DFT results

With DFT (r2SCAN), we obtain for a neutral Ge vacancy (site 1 of 7) in Sn2Ge7C3 [Cm] (48-atom cell, from the pure elements) a ΔEf of 1.98 eV.

With hybrid DFT (HSE06), we obtain for a (100)-oriented surface of Ba₂CrO₃F [P4/nmm] (9.8 Å slab) a mean nearest-neighbour distance of 2.191 Å, a geometric slab thickness excluding atomic radii of 8.055 Å and a minimum atomic pair distance r_min of 1.812 Å.

Calculations on the neutral point defect Nbᵢ in NiNb₂S₆ [C2/m] (27-atom supercell, elemental reference states) with PET-MAD-S 1.6 (machine-learned potential) (remark: doubtful: it includes the strain energy of another functional's geometry) yield a ΔEf of -0.92 eV.

With r²SCAN+D4, we obtain for a (11-20)-oriented surface of BaCa₂Mg₂In₂ [R-3m] (12.7 Å slab) a specific surface energy of 0.79 J/m2.

Calculations on the neutral point defect V_{Au} (next to 6 Au, 2 Ga and 6 Mg) in Mg₅Au₆Ga [C2/m] (24-atom supercell, elemental reference states) with hybrid DFT (HSE06) (remark: doubtful: it includes the strain energy of another functional's geometry) yield a ΔEf of 0.81 eV.

With hybrid DFT (HSE06), we obtain for the neutral point defect Taᵢ in YTaGe [I4/mmm] (30-atom supercell, elemental reference states) (remark: doubtful: it includes the strain energy of another functional's geometry) a ΔEf of 4.65 eV.

Calculations on V₁₂AlSn₃ [Fm-3] with OFR2 (remark: doubtful: it includes the strain energy of another functional's geometry) yield a formation energy per atom of -0.12 eV per atom.

With hybrid DFT (HSE06), we obtain for a neutral Ta-on-Mo antisite (site 1 of 3) in Ta3Mo3C4 [P4mm] (40-atom cell, from the pure elements) (remark: doubtful: it includes the strain energy of another functional's geometry) a ΔEf of -0.97 eV.

Calculations on RuO₂ [P4₂/mnm] with DFT (r2SCAN) yield a density of states within about 0.4 eV of the Fermi energy of 0.606 states/eV per atom.

With hybrid DFT (HSE06), we obtain for the (100) surface of Pt2NiZn [I4/mmm] (9.7 Å film) (remark: doubtful: it includes the strain energy of another functional's geometry) a specific surface energy of 1.85 J/m2.

Calculations on the (11-20) surface of Mg2InN [P63/mmc] (8.0 Å film) with DFT-PBEsol yield a calculated VBM–CBM gap of 0.00 eV.

Calculations on PtGaSi [P4/nmm] with DFT-PBEsol yield a bulk modulus of 145 GPa.